Computed values

compound & case & method & remark & log10 of the uptake rate on Cu(111) over that on dried SiO2 (150 °C) & log10 of the uptake rate on Cu(111) over that on dried SiO2 (250 °C) & log10 of the uptake rate on Cu(111) over that on dried SiO2 (350 °C) \\
\hline
bare Cu(111) versus dried amorphous SiO2, with strained, exposed Si and 1.4 free OH per nm² & initial uptake of tetrakis(ethylmethylamido)hafnium with no inhibitor, precursor at 10 Pa & transition-state theory on r2SCAN+rVV10 (no better than guessing on published processes) & this method missed its lab check on sticking probabilities; first steps on ideal surfaces, not a film's selectivity; one patch of a glass that a learned potential made; the slab has a lower form; this approach missed its lab check on selectivity; uptake on Cu(111) may be too high; uptake on dried SiO2 may be too high & 0.0 & 0.0 & 0.0 \\